First-principles data

compound  space group  case  theory  remark  result
Co atom dissolved interstitially in amorphous Ge₂As₃Se₅  -  charge q = +2, E_F − E_VBM = E_g/2, mean of the per-cell minimum-energy sites  PBEsol on r2SCAN geometries  not checked against measurements; a learned potential made the glass; the guest binds to a flaw of the glass in some cells  solution energy with bulk cobalt as the reference state 0.77 eV; solution energy (atomic Co reference) -5.05 eV
NW  Pm3̄m  V_W–B complex, B coordination: 3 N, incl. E_f(V_W) vs. elemental W, B source: B₂H₆, H₂ released  PBEsol on rescaled r2SCAN geometries  not checked against measurements  energy of solution ΔE_sol (ZPE not included) 3.41 eV; solution energy with zero-point vibrational energy (ZPVE) evaluated at the r2SCAN level 3.12 eV
an extra Y atom in porous organosilicate glass (SiCOH) with two methyl groups to three Si  -  charge +1, Fermi level at mid-gap, mean over cells' lowest sites  HSE06 on r2SCAN geometries  not checked against measurements; the glass is a bond-switching model  solution energy (atomic Y reference) -5.26 eV
Rh atom dissolved interstitially in amorphous Al₃O₃N  -  charge q = -1, E_F − E_VBM = E_g/2, mean of the per-cell minimum-energy sites  DD-PBE0 on r2SCAN geometries  not checked against measurements; a learned potential made the glass  solution energy (atomic Rh reference) -0.63 eV
CNTi₂  I4₁/amd  Cd interstitial, atomically ordered alloy  PBEsol on r2SCAN geometries  not checked against measurements; it pushes an atom of N off its site  E_sol(Cd) vs. bulk Cd 11.58 eV
amorphous phase of HfAl₂O₅  -  one Kr atom, site of lowest insertion energy in one supercell, nearest atom of the unperturbed glass 2.09 Å from its center, tightest contact Kr–O 2.62 Å  rev-vdW-DF2 on r2SCAN+rVV10 geometries  not checked against measurements; a learned potential made the glass; bonds of the glass change  ΔE_sol (free gas → dissolved state, negative if exothermic) 2.90 eV
MoP  P-6m2  interstitial F, most stable site, F next to 3 Mo and 6 P, F taken from F2 gas  r2SCAN+rVV10 on rescaled r2SCAN geometries  not checked against measurements  energy of solution ΔE_sol (ZPE not included) 0.52 eV; solution energy with zero-point vibrational energy (ZPVE) evaluated at the r2SCAN level 0.58 eV
RuSi  Pm3̄m  Li interstitial  PBEsol on r2SCAN geometries  not checked against measurements; it pushes an atom of Si off its site  E_sol(Li) vs. bulk Li 5.24 eV
Al₃Ti  I4/mmm  Re at the Al position, most stable of the symmetry-inequivalent sites, chemical-potential limits from the pure elements or the onset of spontaneous vacancies, other compounds neglected  r2SCAN  not checked against measurements  solution energy of Re under Ti-rich conditions, relative to bulk Re 0.32 eV; solution energy of Re under Al-rich conditions, relative to bulk Re 0.90 eV
Ni₂Si  Pnma  Li at the Si position, Δμ_i ≤ 0 and vacancy E_f ≥ 0 as the only bounds on the rich limits, no limits from other compounds  PBEsol on r2SCAN geometries  not checked against measurements  solution energy of Li under Ni-rich conditions, relative to bulk Li -0.71 eV; solution energy of Li under Si-rich conditions, relative to bulk Li 1.16 eV
extra Sc atom in amorphous fluorosilicate glass (SiOF) with 7% F  -  charge q = +3, E_F − E_VBM = E_g/2, mean of the per-cell minimum-energy sites  r2SCAN  not checked against measurements; the glass is a bond-switching model  solution energy with bulk scandium as the reference state 2.08 eV; solution energy (atomic Sc reference) -1.93 eV
Si₂V  P6₂22  B interstitial, B incorporated from B₂H₆ with loss of H₂, at its preferred site coordinated to 4 Si and 4 V  RPBE on rescaled r2SCAN geometries  not checked against measurements  energy of solution ΔE_sol (ZPE not included) 1.45 eV; solution energy with zero-point vibrational energy (ZPVE) evaluated at the r2SCAN level 1.15 eV
V  Im3̄m  F interstitial, ground-state site, F–V coordination number 6, fluorine uptake from HF with H₂ evolution  r2SCAN+rVV10 on rescaled r2SCAN geometries  not checked against measurements; run without spin, though r2SCAN would give the crystal moments  energy of solution ΔE_sol (ZPE not included) 0.23 eV; solution energy with zero-point vibrational energy (ZPVE) evaluated at the r2SCAN level 0.18 eV
CZr  Fm3̄m  Cr at the Zr position, Δμ_i ≤ 0 and vacancy E_f ≥ 0 as the only bounds on the rich limits, no limits from other compounds  RPBE on r2SCAN geometries  not checked against measurements  solution energy of Cr under Zr-rich conditions, relative to bulk Cr 2.39 eV; solution energy of Cr under C-rich conditions, relative to bulk Cr 1.52 eV
Rh atom dissolved interstitially in amorphous Nb₂O₅  -  charge q = +1, E_F − E_VBM = E_g/2, mean of the per-cell minimum-energy sites  PBEsol on r2SCAN geometries  not checked against measurements; a learned potential made the glass; the glass settled further in some cells  solution energy with bulk rhodium as the reference state 0.84 eV; solution energy (atomic Rh reference) -5.83 eV
NbSi₂  P6₂22  Au at the Nb position  RPBE on r2SCAN geometries  not checked against measurements  solution energy of Au relative to bulk Au and bulk Nb 3.43 eV
amorphous phase of Y₂Si₂O₇  -  one Ar atom, site of lowest insertion energy in one supercell, nearest atom of the unperturbed glass 2.52 Å from its center, tightest contact Ar–O 2.70 Å  PBE0-D3(BJ) on r2SCAN+rVV10 geometries  not checked against measurements; a learned potential made the glass  ΔE_sol (free gas → dissolved state, negative if exothermic) 0.49 eV
Al₃Sc  Pm3̄m  V_Sc–Br complex, Br neighboring 12 Al, incl. Sc vacancy formation, μ_Br from Br₂(g), μ_Sc from pure Sc  r2SCAN  not checked against measurements  energy of solution ΔE_sol (ZPE not included) 4.34 eV; zero-point-corrected energy of solution ΔE_sol 4.35 eV
an extra Ru atom in amorphous ZrSiO4  -  charge +3, Fermi level at mid-gap, mean over cells' lowest sites  PBEsol on r2SCAN geometries  not checked against measurements; a learned potential made the glass  solution energy with bulk ruthenium as the reference state 3.95 eV; solution energy (atomic Ru reference) -3.81 eV
CW₂  P3̄1m  Sc at the W position  RPBE on r2SCAN geometries  not checked against measurements  solution energy of Sc relative to bulk Sc and bulk W -1.40 eV
W  Im3̄m  substitutional Ir  r2SCAN  not checked against measurements  E_sol(Ir) vs. bulk Ir 0.81 eV
Al₃Ni₂  P3̄m1  Zr at the Al position, most stable of the symmetry-inequivalent sites, chemical-potential limits from the pure elements or the onset of spontaneous vacancies, other compounds neglected  PBEsol on r2SCAN geometries  not checked against measurements  solution energy of Zr under Ni-rich conditions, relative to bulk Zr 0.10 eV; solution energy of Zr under Al-rich conditions, relative to bulk Zr 1.14 eV
TiSi2  Cmcm  B trapped at a vacancy of Si, the lowest of the inequivalent Si sites, B next to 2 Si and 6 Ti, including the vacancy's formation, B taken from α-rhombohedral B, removed Si referred to the pure element  PBEsol on rescaled r2SCAN geometries  not checked against measurements  energy of solution ΔE_sol (ZPE not included) 0.57 eV
Mo  Im-3m  Be on Mo's site  PBEsol on r2SCAN geometries  not checked against measurements  E_sol(Be) vs. bulk Be 0.56 eV